First-principles data

Compound & Symmetry & Case & Method & Remark & IP [eV] \\
\hline
Ga₂BP₃(11-20) & P3m1, no. 156 & 3.6 Å slab & r2SCAN+D3(BJ)-ATM & - & 5.9 \\
ordered GaSe₀.₇₅S₀.₂₅ & Cm, no. 8 & two-dimensional crystal, 2-layer stack & HSE06@PBE & doubtful & 6.1 \\
Sb₂OSSe & C2/m, no. 12 & two-dimensional crystal, thickness 1 layer & r2SCAN+D3(BJ) & - & 5.4 \\
ordered CdS₀.₇₅Te₀.₂₅(11-20) & R3m, no. 160 & 6.3 Å slab & HISS+SOC & - & 6.2 \\